Crystal  Space group  Functional  Result
AcNiPuS4  P-1, triclinic  r2SCAN meta-GGA  number of 5f electrons per plutonium atom in filled states 5.2; occupied Pu 5f band centre relative to the VBM -1.32 eV; number of 3p electrons per sulfur atom in filled states 4.6; occupied S 3p band centre relative to the VBM -3.27 eV
Ba4SbSe2  I41/amd, tetragonal  r2SCAN+rVV10  number of 4p electrons per selenium atom in filled states 5.4; DOS-weighted average of E − EF over occupied Se 4p states -3.62 eV
La3CoAg2  Cmmm, orthorhombic  r2SCAN meta-GGA  number of 5d electrons per lanthanum atom in filled states 2.3; DOS-weighted average of E − EF over occupied La 5d states -1.60 eV; number of 4f electrons per lanthanum atom in filled states 0.2; DOS-weighted average of E − EF over occupied La 4f states -1.26 eV; number of 3d electrons per cobalt atom in filled states 8.0; DOS-weighted average of E − EF over occupied Co 3d states -1.62 eV
UIrGe  Pnma, orthorhombic  r2SCAN meta-GGA  number of 4s electrons per germanium atom in filled states 1.3; DOS-weighted average of E − EF over occupied Ge 4s states -9.31 eV; number of 4p electrons per germanium atom in filled states 2.6; DOS-weighted average of E − EF over occupied Ge 4p states -3.55 eV